Relaxed structures from a DFT study of MoO2Br2 adsorbed on Si-terminated tetragonal MoSi2(112) precovered with 7.3 H per nm²

They can include metastable forms and reference structures, such as a clean host or a free molecule. Learned potentials proposed many of the starting structures, and made any amorphous part.

A slab (Br2H9Mo25O2Si60, net moment 0.3 μB), relaxed in rev-vdW-DF2 with the first 48 atoms held:
98
Lattice="12.8556 0 0 -3.222 9.6417 0 0 0 27.5" pbc="T T F"
Si 3.178 3.18 6
Si 9.606 3.18 6
Si -0.039 6.394 6
Si 6.389 6.394 6
Si 3.172 9.608 6
Si 9.6 9.608 6
Si 5.609 2.397 6.673
Si 12.036 2.397 6.673
Si 2.392 5.611 6.673
Si 8.82 5.611 6.673
Si -0.825 8.825 6.673
Si 5.603 8.825 6.673
Mo 1.581 1.583 7.321
Mo 8.009 1.583 7.321
Mo 4.793 4.797 7.321
Mo 11.22 4.797 7.321
Mo 1.576 8.011 7.321
Mo 8.004 8.011 7.321
Si 3.982 0.769 7.968
Si 10.41 0.769 7.968
Si 0.765 3.983 7.968
Si 7.193 3.983 7.968
Si 3.977 7.197 7.968
Si 10.404 7.197 7.968
Si 3.196 3.199 8.641
Si 9.624 3.199 8.641
Si -0.02 6.413 8.641
Si 6.407 6.413 8.641
Si 3.191 9.627 8.641
Si 9.619 9.627 8.641
Mo 5.597 2.385 9.289
Mo 12.024 2.385 9.289
Mo 2.38 5.599 9.289
Mo 8.808 5.599 9.289
Mo -0.836 8.813 9.289
Mo 5.591 8.813 9.289
Si 1.57 1.571 9.937
Si 7.997 1.571 9.937
Si 4.781 4.785 9.937
Si 11.209 4.785 9.937
Si 1.564 7.999 9.937
Si 7.992 7.999 9.937
Si 4 0.787 10.609
Si 10.428 0.787 10.609
Si 0.784 4.001 10.609
Si 7.212 4.001 10.609
Si 3.995 7.215 10.609
Si 10.423 7.215 10.609
Mo 3.175 3.182 11.284
Mo 9.624 3.175 11.299
Mo -0.027 6.392 11.29
Mo 6.427 6.417 11.319
Mo 3.172 9.625 11.288
Mo 9.617 9.622 11.283
Si 5.599 2.389 11.86
Si 12.02 2.397 11.913
Si 2.378 5.617 11.876
Si 8.814 5.611 11.926
Si -0.82 8.822 11.882
Si 5.624 8.803 11.899
Si 4.753 4.774 12.605
Si 8.069 8.04 12.602
Si 1.623 1.58 12.665
Si 7.969 1.586 12.672
Si 11.251 4.762 12.726
Si 1.598 7.992 12.713
Mo 4.018 7.215 13.14
Mo 3.999 0.798 13.221
Mo 0.817 4.001 13.248
Mo 7.18 4 13.156
Mo -2.384 7.223 13.188
Mo 10.426 0.804 13.282
Si 0.04 6.338 13.849
Si 9.494 3.131 13.917
Si 3.245 3.175 13.851
Si 6.277 6.33 13.874
Si 9.662 9.494 13.88
Si 3.105 9.629 13.861
Si -0.333 2.156 14.504
Si 5.736 2.391 14.503
Si 9.245 5.399 14.484
Si 2.715 5.504 14.528
Si -0.511 8.589 14.516
Si 5.313 8.982 14.507
H 6.591 4.769 14.702
H 7.335 7.094 14.675
H 3.58 0.551 14.912
H 10.336 6.83 14.897
H 0.667 3.637 14.979
Mo 10.397 0.839 15.768
H 8.878 5.478 15.935
H 5.642 2.376 16.001
H 2.586 5.434 16.027
H -0.665 8.558 16.008
O 11.945 2.036 16.053
O 5.692 9.2 16.096
Br 8.674 8.712 16.684
Br 8.903 2.555 16.764

A slab (Br2H9Mo25O2Si60), relaxed in rev-vdW-DF2 with the first 48 atoms held:
98
Lattice="12.8556 0 0 -3.222 9.6417 0 0 0 27.5" pbc="T T F"
Si 3.178 3.18 6
Si 9.606 3.18 6
Si -0.039 6.394 6
Si 6.389 6.394 6
Si 3.172 9.608 6
Si 9.6 9.608 6
Si 5.609 2.397 6.673
Si 12.036 2.397 6.673
Si 2.392 5.611 6.673
Si 8.82 5.611 6.673
Si -0.825 8.825 6.673
Si 5.603 8.825 6.673
Mo 1.581 1.583 7.321
Mo 8.009 1.583 7.321
Mo 4.793 4.797 7.321
Mo 11.22 4.797 7.321
Mo 1.576 8.011 7.321
Mo 8.004 8.011 7.321
Si 3.982 0.769 7.968
Si 10.41 0.769 7.968
Si 0.765 3.983 7.968
Si 7.193 3.983 7.968
Si 3.977 7.197 7.968
Si 10.404 7.197 7.968
Si 3.196 3.199 8.641
Si 9.624 3.199 8.641
Si -0.02 6.413 8.641
Si 6.407 6.413 8.641
Si 3.191 9.627 8.641
Si 9.619 9.627 8.641
Mo 5.597 2.385 9.289
Mo 12.024 2.385 9.289
Mo 2.38 5.599 9.289
Mo 8.808 5.599 9.289
Mo -0.836 8.813 9.289
Mo 5.591 8.813 9.289
Si 1.57 1.571 9.937
Si 7.997 1.571 9.937
Si 4.781 4.785 9.937
Si 11.209 4.785 9.937
Si 1.564 7.999 9.937
Si 7.992 7.999 9.937
Si 4 0.787 10.609
Si 10.428 0.787 10.609
Si 0.784 4.001 10.609
Si 7.212 4.001 10.609
Si 3.995 7.215 10.609
Si 10.423 7.215 10.609
Mo 3.199 3.186 11.287
Mo 9.608 3.178 11.298
Mo -0.031 6.417 11.289
Mo 6.402 6.415 11.316
Mo 3.18 9.61 11.304
Mo 9.612 9.612 11.275
Si 5.609 2.385 11.877
Si 12.026 2.404 11.906
Si 2.384 5.613 11.869
Si 8.807 5.619 11.915
Si -0.832 8.828 11.876
Si 5.625 8.806 11.9
Si 1.601 1.588 12.62
Si 8.046 8.042 12.636
Si 7.981 1.593 12.691
Si 4.762 4.78 12.678
Si 11.245 4.777 12.703
Si 1.575 8.008 12.735
Mo 0.804 4.006 13.141
Mo 3.981 0.807 13.221
Mo 7.199 4.017 13.194
Mo -2.401 7.224 13.197
Mo 4.01 7.211 13.246
Mo 10.446 0.825 13.278
Si 6.297 0.055 13.872
Si 3.135 3.204 13.86
Si 9.575 3.17 13.878
Si -0.008 6.338 13.859
Si 6.325 6.309 13.873
Si -3.185 9.532 13.869
Si 5.441 2.702 14.515
Si 9.147 5.41 14.512
Si 2.419 5.651 14.513
Si -0.567 8.642 14.515
Si 5.294 9.116 14.474
Si -0.273 2.224 14.554
H 7.296 7.296 14.562
H 3.496 0.641 14.904
H 7.052 3.653 14.904
H 10.196 6.883 14.9
H 3.815 6.998 14.971
Mo 10.439 0.89 15.776
H 5.4 2.575 16.009
H 8.901 5.457 15.988
H 2.359 5.563 16.009
H -0.68 8.589 16.01
O 11.998 2.034 16.104
O 5.691 9.3 16.064
Br 8.629 8.709 16.709
Br 8.998 2.592 16.864

A slab (Br2H9Mo25O2Si60), relaxed in rev-vdW-DF2 with the first 48 atoms held:
98
Lattice="12.8556 0 0 -3.222 9.6417 0 0 0 27.5" pbc="T T F"
Si 3.178 3.18 6
Si 9.606 3.18 6
Si -0.039 6.394 6
Si 6.389 6.394 6
Si 3.172 9.608 6
Si 9.6 9.608 6
Si 5.609 2.397 6.673
Si 12.036 2.397 6.673
Si 2.392 5.611 6.673
Si 8.82 5.611 6.673
Si -0.825 8.825 6.673
Si 5.603 8.825 6.673
Mo 1.581 1.583 7.321
Mo 8.009 1.583 7.321
Mo 4.793 4.797 7.321
Mo 11.22 4.797 7.321
Mo 1.576 8.011 7.321
Mo 8.004 8.011 7.321
Si 3.982 0.769 7.968
Si 10.41 0.769 7.968
Si 0.765 3.983 7.968
Si 7.193 3.983 7.968
Si 3.977 7.197 7.968
Si 10.404 7.197 7.968
Si 3.196 3.199 8.641
Si 9.624 3.199 8.641
Si -0.02 6.413 8.641
Si 6.407 6.413 8.641
Si 3.191 9.627 8.641
Si 9.619 9.627 8.641
Mo 5.597 2.385 9.289
Mo 12.024 2.385 9.289
Mo 2.38 5.599 9.289
Mo 8.808 5.599 9.289
Mo -0.836 8.813 9.289
Mo 5.591 8.813 9.289
Si 1.57 1.571 9.937
Si 7.997 1.571 9.937
Si 4.781 4.785 9.937
Si 11.209 4.785 9.937
Si 1.564 7.999 9.937
Si 7.992 7.999 9.937
Si 4 0.787 10.609
Si 10.428 0.787 10.609
Si 0.784 4.001 10.609
Si 7.212 4.001 10.609
Si 3.995 7.215 10.609
Si 10.423 7.215 10.609
Mo 6.406 6.394 11.246
Mo 3.184 3.2 11.302
Mo 9.615 3.196 11.279
Mo -0.033 6.401 11.283
Mo 3.175 9.609 11.314
Mo 9.628 9.62 11.27
Si 5.623 2.383 11.887
Si 12.041 2.406 11.887
Si 2.381 5.622 11.866
Si 8.777 5.617 11.921
Si -0.833 8.834 11.885
Si 5.617 8.807 11.9
Si 8.069 8.023 12.533
Si 4.82 4.812 12.591
Si 11.235 4.796 12.723
Si 1.586 8.012 12.695
Si 7.995 1.538 12.781
Si 1.583 1.582 12.787
Mo 10.457 0.779 13.135
Mo 3.991 0.802 13.196
Mo 0.796 4.038 13.25
Mo 7.222 4.021 13.218
Mo 4.062 7.219 13.182
Mo 10.424 7.233 13.195
Si 9.668 3.087 13.841
Si 0 6.409 13.85
Si 9.6 9.553 13.839
Si 3.261 3.181 13.874
Si 6.304 0.029 13.982
Si 6.103 5.997 14.407
Si -0.529 2.197 14.518
Si 5.686 2.422 14.529
Si 9.184 5.347 14.504
Si 2.628 5.517 14.464
Si -0.608 8.683 14.517
Si 6.022 8.731 14.51
H 7.08 7.313 14.667
H 3.786 0.418 14.907
H 7.206 3.496 14.891
H 10.112 6.905 14.899
H 0.469 3.784 14.957
Mo 3.739 7.805 15.621
H -0.612 2.135 16.015
H 5.572 2.381 16.02
H 9.053 5.321 16
O 2.687 6.154 15.988
H -0.814 8.69 15.999
O 5.37 8.644 16.076
Br 5.81 5.572 16.696
Br 2.152 9 17.129

A slab (Br2H9Mo25O2Si60), relaxed in rev-vdW-DF2 with the first 48 atoms held:
98
Lattice="12.8556 0 0 -3.222 9.6417 0 0 0 27.5" pbc="T T F"
Si 3.178 3.18 6
Si 9.606 3.18 6
Si -0.039 6.394 6
Si 6.389 6.394 6
Si 3.172 9.608 6
Si 9.6 9.608 6
Si 5.609 2.397 6.673
Si 12.036 2.397 6.673
Si 2.392 5.611 6.673
Si 8.82 5.611 6.673
Si -0.825 8.825 6.673
Si 5.603 8.825 6.673
Mo 1.581 1.583 7.321
Mo 8.009 1.583 7.321
Mo 4.793 4.797 7.321
Mo 11.22 4.797 7.321
Mo 1.576 8.011 7.321
Mo 8.004 8.011 7.321
Si 3.982 0.769 7.968
Si 10.41 0.769 7.968
Si 0.765 3.983 7.968
Si 7.193 3.983 7.968
Si 3.977 7.197 7.968
Si 10.404 7.197 7.968
Si 3.196 3.199 8.641
Si 9.624 3.199 8.641
Si -0.02 6.413 8.641
Si 6.407 6.413 8.641
Si 3.191 9.627 8.641
Si 9.619 9.627 8.641
Mo 5.597 2.385 9.289
Mo 12.024 2.385 9.289
Mo 2.38 5.599 9.289
Mo 8.808 5.599 9.289
Mo -0.836 8.813 9.289
Mo 5.591 8.813 9.289
Si 1.57 1.571 9.937
Si 7.997 1.571 9.937
Si 4.781 4.785 9.937
Si 11.209 4.785 9.937
Si 1.564 7.999 9.937
Si 7.992 7.999 9.937
Si 4 0.787 10.609
Si 10.428 0.787 10.609
Si 0.784 4.001 10.609
Si 7.212 4.001 10.609
Si 3.995 7.215 10.609
Si 10.423 7.215 10.609
Mo 3.208 3.186 11.306
Mo 9.611 3.177 11.294
Mo -0.031 6.417 11.29
Mo 6.398 6.411 11.291
Mo 3.181 9.617 11.297
Mo 9.605 9.606 11.289
Si 5.584 2.413 11.916
Si 12.026 2.403 11.906
Si 2.418 5.589 11.9
Si 8.822 5.608 11.882
Si -0.831 8.817 11.869
Si 5.596 8.831 11.873
Si 1.584 1.564 12.591
Si 8.009 1.576 12.681
Si 4.825 4.823 12.67
Si 11.243 4.768 12.717
Si 1.569 8.012 12.706
Si 8.023 7.998 12.708
Mo 0.814 4.013 13.143
Mo 3.984 0.795 13.22
Mo 7.226 4.011 13.188
Mo -2.414 7.222 13.204
Mo 3.996 7.234 13.231
Mo 10.454 0.809 13.272
Si 3.078 3.095 13.885
Si 9.594 3.177 13.873
Si 6.459 6.327 13.855
Si -0.069 6.374 13.851
Si -3.172 9.553 13.898
Si 3.192 9.568 13.865
Si 5.947 2.169 14.514
H 4.156 4.076 14.468
Si 9.097 5.435 14.521
Si 2.209 5.863 14.513
Si 5.843 8.574 14.469
Si -0.662 8.769 14.513
Si -0.295 2.272 14.56
H 3.783 0.56 14.945
H 7.011 3.639 14.895
H 3.862 6.789 14.923
H 10.114 6.915 14.901
Mo 10.442 0.887 15.763
H 5.693 2.224 15.99
H 8.926 5.415 16.008
H 2.203 5.737 16.009
H -0.771 8.682 16.006
O 11.934 2.114 16.098
O 5.958 9.031 16.053
Br 8.862 8.853 16.702
Br 8.812 2.378 16.843

A slab (Br2H9Mo25O2Si60, net moment 0.2 μB), relaxed in rev-vdW-DF2 with the first 48 atoms held:
98
Lattice="12.8556 0 0 -3.222 9.6417 0 0 0 27.5" pbc="T T F"
Si 3.178 3.18 6
Si 9.606 3.18 6
Si -0.039 6.394 6
Si 6.389 6.394 6
Si 3.172 9.608 6
Si 9.6 9.608 6
Si 5.609 2.397 6.673
Si 12.036 2.397 6.673
Si 2.392 5.611 6.673
Si 8.82 5.611 6.673
Si -0.825 8.825 6.673
Si 5.603 8.825 6.673
Mo 1.581 1.583 7.321
Mo 8.009 1.583 7.321
Mo 4.793 4.797 7.321
Mo 11.22 4.797 7.321
Mo 1.576 8.011 7.321
Mo 8.004 8.011 7.321
Si 3.982 0.769 7.968
Si 10.41 0.769 7.968
Si 0.765 3.983 7.968
Si 7.193 3.983 7.968
Si 3.977 7.197 7.968
Si 10.404 7.197 7.968
Si 3.196 3.199 8.641
Si 9.624 3.199 8.641
Si -0.02 6.413 8.641
Si 6.407 6.413 8.641
Si 3.191 9.627 8.641
Si 9.619 9.627 8.641
Mo 5.597 2.385 9.289
Mo 12.024 2.385 9.289
Mo 2.38 5.599 9.289
Mo 8.808 5.599 9.289
Mo -0.836 8.813 9.289
Mo 5.591 8.813 9.289
Si 1.57 1.571 9.937
Si 7.997 1.571 9.937
Si 4.781 4.785 9.937
Si 11.209 4.785 9.937
Si 1.564 7.999 9.937
Si 7.992 7.999 9.937
Si 4 0.787 10.609
Si 10.428 0.787 10.609
Si 0.784 4.001 10.609
Si 7.212 4.001 10.609
Si 3.995 7.215 10.609
Si 10.423 7.215 10.609
Mo 3.199 3.186 11.286
Mo 9.608 3.178 11.298
Mo -0.031 6.417 11.289
Mo 6.402 6.415 11.314
Mo 3.18 9.61 11.303
Mo 9.612 9.612 11.275
Si 5.609 2.385 11.877
Si 12.026 2.403 11.906
Si 2.384 5.613 11.869
Si 8.806 5.62 11.914
Si -0.832 8.828 11.876
Si 5.625 8.806 11.901
Si 1.602 1.588 12.621
Si 8.045 8.042 12.638
Si 7.981 1.592 12.69
Si 4.762 4.781 12.677
Si 11.245 4.776 12.704
Si 1.575 8.008 12.734
Mo 0.805 4.007 13.141
Mo 3.982 0.806 13.221
Mo 7.2 4.017 13.194
Mo -2.401 7.224 13.196
Mo 4.011 7.212 13.245
Mo 10.446 0.826 13.276
Si 6.299 0.055 13.871
Si 3.135 3.204 13.859
Si 9.575 3.169 13.879
Si -0.008 6.34 13.859
Si 6.326 6.31 13.872
Si -3.185 9.534 13.87
Si 5.44 2.704 14.516
Si 9.147 5.41 14.511
Si 2.413 5.657 14.514
H 7.306 7.309 14.538
Si -0.572 8.646 14.515
Si 5.295 9.116 14.477
Si -0.272 2.228 14.555
H 3.496 0.644 14.905
H 7.054 3.641 14.902
H 10.186 6.889 14.899
H 3.805 6.998 14.969
Mo 10.44 0.892 15.775
H 5.397 2.576 16.009
H 8.902 5.454 15.986
H 2.355 5.566 16.009
H -0.683 8.592 16.01
O 12 2.042 16.103
O 5.693 9.296 16.066
Br 8.635 8.714 16.708
Br 8.996 2.59 16.863

A slab (Br2H9Mo25O2Si60), relaxed in rev-vdW-DF2 with the first 48 atoms held:
98
Lattice="12.8556 0 0 -3.222 9.6417 0 0 0 27.5" pbc="T T F"
Si 3.178 3.18 6
Si 9.606 3.18 6
Si -0.039 6.394 6
Si 6.389 6.394 6
Si 3.172 9.608 6
Si 9.6 9.608 6
Si 5.609 2.397 6.673
Si 12.036 2.397 6.673
Si 2.392 5.611 6.673
Si 8.82 5.611 6.673
Si -0.825 8.825 6.673
Si 5.603 8.825 6.673
Mo 1.581 1.583 7.321
Mo 8.009 1.583 7.321
Mo 4.793 4.797 7.321
Mo 11.22 4.797 7.321
Mo 1.576 8.011 7.321
Mo 8.004 8.011 7.321
Si 3.982 0.769 7.968
Si 10.41 0.769 7.968
Si 0.765 3.983 7.968
Si 7.193 3.983 7.968
Si 3.977 7.197 7.968
Si 10.404 7.197 7.968
Si 3.196 3.199 8.641
Si 9.624 3.199 8.641
Si -0.02 6.413 8.641
Si 6.407 6.413 8.641
Si 3.191 9.627 8.641
Si 9.619 9.627 8.641
Mo 5.597 2.385 9.289
Mo 12.024 2.385 9.289
Mo 2.38 5.599 9.289
Mo 8.808 5.599 9.289
Mo -0.836 8.813 9.289
Mo 5.591 8.813 9.289
Si 1.57 1.571 9.937
Si 7.997 1.571 9.937
Si 4.781 4.785 9.937
Si 11.209 4.785 9.937
Si 1.564 7.999 9.937
Si 7.992 7.999 9.937
Si 4 0.787 10.609
Si 10.428 0.787 10.609
Si 0.784 4.001 10.609
Si 7.212 4.001 10.609
Si 3.995 7.215 10.609
Si 10.423 7.215 10.609
Mo 3.175 3.199 11.247
Mo 12.826 0.002 11.272
Mo 9.634 3.184 11.265
Mo -0.009 6.397 11.262
Mo 6.395 6.421 11.268
Mo 3.202 9.609 11.264
Si 5.592 2.424 11.84
Si 12.036 2.407 11.883
Si 2.417 5.586 11.884
Si 8.826 5.617 11.865
Si -0.82 8.831 11.865
Si 5.599 8.829 11.886
Si 1.612 1.599 12.735
Si 8.012 1.575 12.738
Si 1.574 8.028 12.732
Si 8.02 8.01 12.737
Si 4.747 4.748 12.838
Si 11.223 4.796 12.75
Mo 4.016 0.803 13.116
Mo 7.225 4.011 13.134
Mo 10.433 7.227 13.125
Mo 10.441 0.805 13.213
Mo 0.811 4.026 13.222
Mo 4.006 7.229 13.208
Si 9.619 3.178 13.842
Si -0.083 6.448 13.83
Si 6.442 6.352 13.829
Si 9.643 9.588 13.85
Si 3.186 9.592 13.877
Si 3.153 3.112 14.08
Si 5.758 2.302 14.332
Si -0.627 2.3 14.508
Si 9.004 5.525 14.484
Si 2.231 5.864 14.495
Si 5.825 8.671 14.505
Si -0.785 8.906 14.486
H 10.119 0.503 14.915
H 0.465 3.774 14.925
H 3.826 6.796 14.9
O 3.229 3.124 15.806
H 5.561 2.361 15.944
H -0.75 2.253 16.002
H 8.935 5.532 15.99
H 2.149 5.834 15.992
H 5.706 8.625 15.999
H -0.823 8.802 15.987
Mo 4.085 2.206 17.18
Br 5.31 0.06 17.329
Br 2.036 1.287 18.15
O 4.71 3.271 18.308

A slab (Br2H9Mo25O2Si60), relaxed in rev-vdW-DF2 with the first 48 atoms held:
98
Lattice="12.8556 0 0 -3.222 9.6417 0 0 0 27.5" pbc="T T F"
Si 3.178 3.18 6
Si 9.606 3.18 6
Si -0.039 6.394 6
Si 6.389 6.394 6
Si 3.172 9.608 6
Si 9.6 9.608 6
Si 5.609 2.397 6.673
Si 12.036 2.397 6.673
Si 2.392 5.611 6.673
Si 8.82 5.611 6.673
Si -0.825 8.825 6.673
Si 5.603 8.825 6.673
Mo 1.581 1.583 7.321
Mo 8.009 1.583 7.321
Mo 4.793 4.797 7.321
Mo 11.22 4.797 7.321
Mo 1.576 8.011 7.321
Mo 8.004 8.011 7.321
Si 3.982 0.769 7.968
Si 10.41 0.769 7.968
Si 0.765 3.983 7.968
Si 7.193 3.983 7.968
Si 3.977 7.197 7.968
Si 10.404 7.197 7.968
Si 3.196 3.199 8.641
Si 9.624 3.199 8.641
Si -0.02 6.413 8.641
Si 6.407 6.413 8.641
Si 3.191 9.627 8.641
Si 9.619 9.627 8.641
Mo 5.597 2.385 9.289
Mo 12.024 2.385 9.289
Mo 2.38 5.599 9.289
Mo 8.808 5.599 9.289
Mo -0.836 8.813 9.289
Mo 5.591 8.813 9.289
Si 1.57 1.571 9.937
Si 7.997 1.571 9.937
Si 4.781 4.785 9.937
Si 11.209 4.785 9.937
Si 1.564 7.999 9.937
Si 7.992 7.999 9.937
Si 4 0.787 10.609
Si 10.428 0.787 10.609
Si 0.784 4.001 10.609
Si 7.212 4.001 10.609
Si 3.995 7.215 10.609
Si 10.423 7.215 10.609
Mo 9.587 3.196 11.245
Mo 9.628 9.621 11.246
Mo 3.192 3.191 11.277
Mo -0.034 6.389 11.288
Mo 6.422 6.405 11.331
Mo 3.168 9.627 11.278
Si 8.817 5.619 11.841
Si 5.605 2.388 11.885
Si 12.021 2.401 11.949
Si 2.376 5.614 11.887
Si -0.819 8.827 11.877
Si 5.617 8.816 11.921
Si 7.984 1.57 12.647
Si 4.737 4.771 12.644
Si 11.185 4.77 12.602
Si 8.059 8.055 12.609
Si 1.559 1.607 12.699
Si 1.587 8.035 12.733
Mo 10.448 0.797 13.118
Mo -2.399 7.203 13.149
Mo 4.009 0.809 13.207
Mo 0.753 4.042 13.229
Mo 7.221 4.032 13.239
Mo 4.004 7.215 13.161
Si 9.556 9.586 13.81
Si 9.464 3.064 13.934
Si 3.099 3.241 13.856
Si 6.296 6.338 13.874
Si -0.041 6.492 13.884
Si 3.116 9.623 13.877
Si 8.963 5.558 14.368
Si 5.381 2.691 14.512
Si 2.313 5.888 14.479
Si -1.031 9.122 14.506
Si 5.403 9.31 14.503
H 4.669 6.624 14.723
H 7.016 7.334 14.779
H 3.663 0.552 14.914
O -0.352 3.29 14.925
H 6.987 3.554 14.913
Si 11.462 1.912 15.13
Mo 11.221 4.868 15.159
O 10.161 3.068 15.552
H 5.343 2.579 16.008
H 2.433 5.743 15.965
H -1.098 9.027 16
H 5.383 9.072 15.995
H 11.841 1.349 16.462
Br 9.147 5.813 16.732
Br -0.296 6.222 16.822

A slab (H9Mo24Si60), relaxed in rev-vdW-DF2 with the first 48 atoms held:
93
Lattice="12.8556 0 0 -3.222 9.6417 0 0 0 27.5" pbc="T T F"
Si 3.178 3.18 6
Si 9.606 3.18 6
Si -0.039 6.394 6
Si 6.389 6.394 6
Si 3.172 9.608 6
Si 9.6 9.608 6
Si 5.609 2.397 6.673
Si 12.036 2.397 6.673
Si 2.392 5.611 6.673
Si 8.82 5.611 6.673
Si -0.825 8.825 6.673
Si 5.603 8.825 6.673
Mo 1.581 1.583 7.321
Mo 8.009 1.583 7.321
Mo 4.793 4.797 7.321
Mo 11.22 4.797 7.321
Mo 1.576 8.011 7.321
Mo 8.004 8.011 7.321
Si 3.982 0.769 7.968
Si 10.41 0.769 7.968
Si 0.765 3.983 7.968
Si 7.193 3.983 7.968
Si 3.977 7.197 7.968
Si 10.404 7.197 7.968
Si 3.196 3.199 8.641
Si 9.624 3.199 8.641
Si -0.02 6.413 8.641
Si 6.407 6.413 8.641
Si 3.191 9.627 8.641
Si 9.619 9.627 8.641
Mo 5.597 2.385 9.289
Mo 12.024 2.385 9.289
Mo 2.38 5.599 9.289
Mo 8.808 5.599 9.289
Mo -0.836 8.813 9.289
Mo 5.591 8.813 9.289
Si 1.57 1.571 9.937
Si 7.997 1.571 9.937
Si 4.781 4.785 9.937
Si 11.209 4.785 9.937
Si 1.564 7.999 9.937
Si 7.992 7.999 9.937
Si 4 0.787 10.609
Si 10.428 0.787 10.609
Si 0.784 4.001 10.609
Si 7.212 4.001 10.609
Si 3.995 7.215 10.609
Si 10.423 7.215 10.609
Mo 3.204 3.178 11.269
Mo 9.604 3.202 11.278
Mo -0.037 6.418 11.271
Mo 6.414 6.41 11.328
Mo 3.169 9.625 11.283
Mo 9.631 9.619 11.26
Si 5.612 2.378 11.885
Si 12.038 2.404 11.869
Si 2.387 5.609 11.87
Si 8.79 5.638 11.868
Si -0.825 8.826 11.867
Si 5.617 8.815 11.92
Si 4.754 4.757 12.64
Si 8.047 8.076 12.621
Si 1.567 1.587 12.734
Si 7.996 1.59 12.698
Si 11.255 4.773 12.679
Si 1.573 7.999 12.743
Mo 10.445 0.814 13.12
Mo 0.787 4.011 13.127
Mo 3.998 0.789 13.227
Mo 7.221 4.012 13.226
Mo -2.416 7.241 13.163
Mo 4 7.204 13.177
Si 9.645 3.067 13.884
Si 3.119 3.241 13.86
Si 6.324 6.299 13.876
Si -0.069 6.383 13.86
Si 3.111 9.616 13.874
Si 9.579 9.597 13.86
Si 9.254 5.39 14.279
Si -0.612 2.325 14.487
Si 5.428 2.659 14.5
Si 2.265 5.833 14.482
Si -0.818 8.872 14.502
Si 5.392 9.279 14.482
H 4.745 6.601 14.714
H 7.095 7.247 14.783
H 3.638 0.625 14.934
H 6.976 3.722 14.941
H -0.7 2.299 15.993
H 5.384 2.548 15.996
H 2.292 5.766 15.986
H -0.883 8.771 16
H 5.442 9.014 15.97
